DFT-PBEsol predicts that tetragonal ordered W$_{0.5}$Mo$_{0.5}$S$_{3}$ (P4/mmm, #123) has a volume of 25 Å³ per atom. PET-OMat-S (machine-learned potential) gives tetragonal Ni$_{2}$PdRuSi$_{8}$ (P4/mmm, #123) a shear modulus (Hill average) of 30.32 GPa, a Young's modulus (Hill average) of 85.12 GPa, an elastic constant C11 of 170.5 GPa, an elastic constant C12 of 133.1 GPa, an elastic constant C13 of 136.2 GPa and an elastic constant C33 of 175.6 GPa. DFT-PBEsol predicts that cubic CdGa$_{4}$O$_{8}$Zn (F$\bar{4}$3m, #216) (-1.2% uniaxial strain along [110]) has a density of 6.343 g/cm³, a mean distance to the nearest neighbour of 1.999 Å, a shortest distance from Ga to its first shell of neighbours of 1.976 Å, a longest distance from Ga to its first shell of neighbours of 2.043 Å and a mean transverse strain of 0.400 %. MACE-MPA-0 (machine-learned potential) gives cubic C$_{4}$TaZr$_{3}$ (Pm$\bar{3}$m, #221) a shear modulus (Hill average) of 206.8 GPa, a Young's modulus (Hill average) of 506.8 GPa, an elastic constant C11 of 599.6 GPa, an elastic constant C12 of 160.9 GPa and an elastic constant C44 of 198.9 GPa. PET-OMat-S (machine-learned potential) gives W4CoCu (R-3m) (remark: without LO-TO splitting) a top optical phonon of 255 cm⁻¹. MACE-MPA-0 (machine-learned potential) predicts that GaAlSb2 (P-4m2) has an energy relative to the Cm structure of 1.01 meV/atom. DFT-PBEsol gives monoclinic ordered Ge$_{0.5}$Si$_{0.5}$O$_{2}$ (C2/m, #12) a hole mass (harmonic mean over directions) of 1.261 m_e. RPBE+D3+U gives CaZnO2 (P-4m2) (+1.5% biaxial strain in the (001) plane) a calculated band gap of 1.5 eV.